First-principles data

When orthorhombic Ac2 S5 Zr1 (No. 55) is calculated with r²SCAN, the mass of sulfur liberated in step 1 relative to initial sample mass is 4.5 %.
We ran r²SCAN on trigonal Al3 Ca1 Ge1 S5 (No. 164) and found that its mass of sulfur liberated in step 1 relative to initial sample mass is 36.2 %.
We ran r2SCAN+rVV10 on tetragonal Cs1 K2 S4 V1 (No. 81) and found that its mass of sulfur liberated in step 1 relative to initial sample mass is 8.2 %.
When trigonal K1 S2 Zr1 (No. 164) is calculated with r²SCAN, the mass of sulfur liberated in step 1 relative to initial sample mass is 8.2 %.